SnAuCu$_{6}$ [P$\bar{6}$m2]
functional: mBEEF
density of states within about 0.4 eV of the Fermi energy: 0.297 states/eV per atom

MgRhSb [F-43m], (110) surface, 10.9 Å film
functional: r2SCAN+SOC
density of states within about 0.2 eV of the Fermi energy: 0.662 states/eV per atom

AgLaSrS$_{2}$Te [Cmcm], neutral tellurium vacancy defect (Vac$_{Te}$), relative to the pure elements, supercell of 36 atoms
functional: HSE06
remark: doubtful: it includes the strain energy of another functional's geometry
defect formation energy: 2.38 eV

SnAlV$_{6}$ [Pm$\bar{3}$]
functional: rMS-RPBEl
density of states within about 0.4 eV of the Fermi energy: 1.381 states/eV per atom

TaCl$_{3}$Br [Immm], sulfur-for-bromine substitution (S$_{Br}$), 1 out of 8
functional: MS1
net μ$_{spin}$ per cell: 0.999 μ_B
largest local magnetic moment (spin contribution): 0.352 μ_B

Al$_{3}$Zn$_{4}$La$_{2}$Si [C222], gold-for-zinc substitution (Au$_{Zn}$) (site 2 of 3), 1 out of 12
functional: PBEsol
density of states within about 0.4 eV of the Fermi energy: 0.302 states/eV per atom

Mo$_{4}$WGe$_{10}$ [Fmmm]
functional: optPBE-vdW
density of states within about 0.4 eV of the Fermi energy: 0.259 states/eV per atom

CuCaAs [P$\bar{6}$2m], (10$\bar{1}$0) surface plane, 17.5 Å thick layer
functional: HSE06
calculated direct band gap: 0.307 eV

HgCu$_{2}$GeS$_{3}$Te [Cm], (010) surface plane, 4.0 Å thick layer
functional: PET-MAD-S 1.6 (machine-learned potential)
surface formation energy: 0.43 J/m^2

AlCdCuS$_{3}$ [Cm]
functional: optB88-vdW
calculated largest eigenvalue gap in the neighborhood of the Fermi level: 0.695 eV
calculated ε(lowest unoccupied) − ε(highest occupied): 0.695 eV

Cu$_{3}$Na$_{2}$KP$_{2}$ [R$\bar{3}$m], palladium-for-copper substitution (Pd$_{Cu}$), 1 out of 12
functional: MACE-MPA-0 (machine-learned potential)
substitution energy: -0.48 eV

AlPt$_{4}$Sc$_{2}$Ge [Amm2], neutral aluminum antisite on the platinum site (Al$_{Pt}$) (next to 2 Al, 1 Ge, 4 Pt and 4 Sc), 24-atom simulation cell
functional: rSCAN
density of states within about 0.4 eV of the Fermi energy: 0.320 states/eV per atom

In$_{4}$Zn$_{3}$AgBa$_{2}$ [P$\bar{4}$m2], neutral hydrogen interstitial defect (H$_{i}$), relative to the pure elements, supercell of 30 atoms
functional: HSE06
remark: doubtful: it includes the strain energy of another functional's geometry
defect formation energy: 0.01 eV

CrMgF$_{6}$ [P312], neutral fluorine vacancy defect (Vac$_{F}$), 24-atom simulation cell
functional: r2SCAN+rVV10
calculated largest eigenvalue gap in the neighborhood of the Fermi level: 1.903 eV
calculated ε(lowest unoccupied) − ε(highest occupied): 0.000 eV

GaV$_{2}$B [R3m]
functional: SevenNet-l3i5 (machine-learned potential)
atomic volume: 12.3 A^3/atom

Sr$_{3}$NaSb$_{2}$H [Immm], (100) surface plane, 11.8 Å thick layer
functional: r2SCAN
vacuum work function: 3.28 eV